Compound; Space group; Method; Result
RbNbO(P2O7); P21/c, no. 14; DFT-r2SCAN; theoretical band gap 3.90 eV
Y4NiSn8; Pmm2; DFT-r2SCAN; "permittivity at 633 nm (ε1) -1.1; permittivity at 633 nm (ε2) 20"
AcMn3Cr4O12; Im-3, no. 204; r2SCAN+U; "mean spins with what they induce (Mn) 4 μB; mean spins with what they induce (Cr) 3 μB"
Ba2InSbSe5; Cmc21, no. 36; r2SCAN+rVV10 shifted to the HSE06 gap; "refractive index at long wavelengths 2.80; electronic permittivity 7.81; refractive index at 589 nm 3.26; birefringence at long wavelengths 0.244; birefringence at 589 nm 0.393; onset of direct absorption at 1 per μm 2.21 eV"
SrCu6Al6; Immm, no. 71; DFT-r2SCAN; "absorption of a small sphere in water (400 to 700 nm) 14 μm²/μm³; absorption of a small sphere in water (700 to 1350 nm) 4.2 μm²/μm³"
La6Au2CO; P21/c; DFT-r2SCAN; states at the Fermi level 0.60 per eV per atom
YMg3Pd4; P4/mmm, no. 123; DFT-r2SCAN; "interband ε2 (3 eV) 7.2; interband ε2 (5 eV) 4.3"
Y6MnSb2; P-62m, no. 189; r2SCAN+rVV10; "states at the Fermi level per eV per atom of its element (Y 4d) 0.39; states at the Fermi level per eV per atom of its element (Mn 3d) 0.12; states at the Fermi level per eV per atom of its element (Sb 5s) 0.002; states at the Fermi level per eV per atom of its element (Sb 5p) 0.043"
Ag4Al; P213, no. 198; DFT-r2SCAN; "mean Bader charge (Ag) -0.32 e; mean Bader charge (Al) 1.28 e"
La3Pd4Zn2; C2/m; DFT-r2SCAN; "permittivity at 633 nm (ε1) -3.7; permittivity at 633 nm (ε2) 12"
Sc2Pd2Ga3; C2/m, no. 12; DFT-r2SCAN; volume 17.1 Å³/atom
Rb2PrDyTe4; P2/m; r2SCAN+rVV10; "hole mass (along b) 0.39 m_e; hole mass (along a) 0.39 m_e; hole mass (normal to the ab plane) 2.3 m_e"
Ta8Co; I4/mmm, no. 139; DFT-r2SCAN; "magnetisation 0.026 T; spin polarisation at Fermi level 8 %"
ScZrTe3; C2/m; r2SCAN+rVV10; states at the Fermi level 0.49 per eV per atom
KSrNpBr6; P-31c, no. 163; r2SCAN+U; magnetisation 0.13 T
Rb2AgCrCl6; P-3m1; DFT-HSE06; theoretical least direct gap 3.13 eV